Calculated properties

TiV3C2Ge2 (space group P3m1, No. 156), neutral vanadium monovacancy (site 3 of 3), 32-atom simulation cell | r2SCAN+D3(BJ)-ATM | density of electronic states g(E) within roughly 0.4 eV on either side of the Fermi level 0.517 states/eV per atom
Zr2AuZn (space group I4/mmm), In substituting for Zn, 1 in 8 | PBEsol | density of electronic states g(E) within roughly 0.4 eV on either side of the Fermi level 0.913 states/eV per atom
Mg6In2N (space group Fm-3m, No. 225) | LDA | density of electronic states g(E) within roughly 0.4 eV on either side of the Fermi level 0.385 states/eV per atom
Ta2WMoC4 (space group P3m1), neutral C vacancy (next to 3 Mo and 3 Ta), 32-atom cell | r2SCAN+D3(BJ)-ATM+SOC | density of electronic states g(E) within roughly 0.4 eV on either side of the Fermi level 0.391 states/eV per atom
La6PtSe5 (space group C2/m, No. 12) | mTASK | density of electronic states g(E) within roughly 0.4 eV on either side of the Fermi level 0.512 states/eV per atom
Si3CGe2 (space group Imm2, No. 44), neutral C self-interstitial, 30-atom simulation cell | PBEsol | density of electronic states g(E) within roughly 0.4 eV on either side of the Fermi level 0.131 states/eV per atom
Nb3B2 (space group P4/mbm, No. 127) | r2SCAN+SOC | density of electronic states g(E) within roughly 0.4 eV on either side of the Fermi level 0.304 states/eV per atom
Sr2Ag3InGa4 (space group P-4m2, No. 115), neutral In self-interstitial, 30-atom simulation cell | r2SCAN | density of electronic states g(E) within roughly 0.4 eV on either side of the Fermi level 0.372 states/eV per atom
ScAlGe (space group P4/nmm, No. 129) | TM | density of electronic states g(E) within roughly 0.4 eV on either side of the Fermi level 0.498 states/eV per atom
MoRu5Co (space group P3m1, No. 156) | PBEsol | density of electronic states g(E) within roughly 0.4 eV on either side of the Fermi level 0.970 states/eV per atom | DOS spin polarization near EF -1.70 % | G_VRH 170.2 GPa | Hill-averaged Young's modulus 432.6 GPa | C11 544.3 GPa | C12 212.4 GPa
Hf3AlC (space group Cmcm, No. 63) | r2SCAN | density of electronic states g(E) within roughly 0.4 eV on either side of the Fermi level 0.498 states/eV per atom
MnPd9Ga2 (space group P4/mmm, No. 123) | PBEsol (remark: not the ground state) | density of electronic states g(E) within roughly 0.4 eV on either side of the Fermi level 0.771 states/eV per atom | DOS spin polarization near EF 6.83 % | largest atomic spin magnetic moment 3.748 μB